{"formula": "AgInSe2 (silver indium selenide)", "sg": "P4/nmm, no. 129", "xc": "PET-MAD-S 1.6 (machine-learned potential)", "heat of formation [eV per atom]": -0.40, "experiment": "AgInSe2 (I-42d): formation enthalpy = -241.8 kJ/mol, or -0.6265 eV/atom"}
{"formula": "marcasite-type ruthenium diantimonide", "sg": "Pnnm, no. 58", "case": "substitutional tin impurity at the antimony site (Sn_Sb), 6.25% Sn", "xc": "DFT (PBE)", "lattice constant a [Å]": 6.042, "lattice constant b [Å]": 6.735, "length of lattice vector c [Å]": 3.222, "average bond length at the dopant site (6 nearest neighbors) [Å]": 2.913, "volumetric strain based on volume per atom [%]": 0.238}
{"formula": "ZrTiSnSiO8", "sg": "I-4m2", "xc": "mBJ", "remark": "doubtful", "average electron effective mass [m0]": 8.75}
{"formula": "TlIn2P3", "sg": "P3m1", "case": "(11-20) surface, 8.4 Å film", "xc": "DFT (PBEsol)", "average nearest-neighbor distance [Å]": 2.534, "vertical distance between the film's topmost and bottommost nuclei [Å]": 6.931, "shortest interatomic distance d_min [Å]": 2.511}